The (C_N–Hᵢ) defect complex in wurtzite aluminum nitride (charge -1, spin 1/2, about Cs symmetry, nucleus: Al with 4 N at 1.90 to 1.93 Å and 1 H at 2.10 Å, 2.1 Å from the atom with the most spin, mean of 2 alike) was studied in PBEsol on HSE06 geometries (remark: this charge is never the stable one), where its ²⁷Al CQ equals 2.28 MHz and its local spin population from Voronoi analysis equals 0.020 electrons.

The F_O defect in corundum (alumina) (charge 0, spin 1/2, about C2 symmetry, nucleus: Al with 5 O at 1.82 to 2.02 Å, with the most spin, mean of 2 alike) was studied in PBEsol on HSE06 geometries (remark: this charge is never the stable one), where its ²⁷Al CQ equals -3.06 MHz and its local spin population from Voronoi analysis equals 0.176 electrons.